At the r2SCAN level, antimony(III) sulfate (Sb2(SO4)3) in R-3 shows a m_e* in the ab plane of 2.9 mₑ and an electron m* (∥ c) of 2.6 mₑ.

At the r2SCAN level, RbCaPO4 in P21/m shows an effective electron mass at 8° to the a* axis of 0.50 mₑ, a m_e* along b of 0.51 mₑ and an effective mass of electrons at an angle of 8° to the crystallographic c axis of 0.53 mₑ.

According to r²SCAN+U, SrCo2(AsO4)2 in R-3 has a m_e* in the ab plane of 0.38 mₑ and an electron m* (∥ c) of 0.47 mₑ.

At the r2SCAN level, K2PdPtO4 in Amm2 shows an effective electron mass in the a direction of 13 mₑ and a m_e* along b of 49 mₑ.

According to r²SCAN+rVV10, Rb2SrUTe4 in P2/m has a m_e* along b of 1.7 mₑ, an electron effective mass m_e* at 7° from a of 4.1 mₑ and an electron effective mass in a direction tilted 7 degrees from the perpendicular to the ab plane of 24 mₑ.

According to r²SCAN+rVV10, Cd2At3Br in Pmm2 has a m_e* along b of 0.17 mₑ, an effective electron mass in the a direction of 0.20 mₑ and an electron m* (∥ c) of 0.22 mₑ.

According to r2SCAN, RbTi3NbO9 in Pmn2_1 has an effective electron mass in the a direction of 0.94 mₑ, a m_e* along b of 2.6 mₑ and an electron m* (∥ c) of 22 mₑ.

According to r²SCAN+rVV10, Cu2Cd3Cl8 in C2/m has a m_e* along b of 0.33 mₑ, an electron m* (∥ c) of 0.33 mₑ and an effective mass of electrons normal to the (100) plane of 0.41 mₑ.